DFT results

- alpha-SrCN₂ (Pnma): DFT-r2SCAN nearest neighbours (C–N) 1.23 Å, nearest neighbours (Sr–N) 2.61 Å